Rb2Mg3GeP4 in C222, C substituting for P, 1 in 16 / DFT-r2SCAN / substitution energy 3.5 eV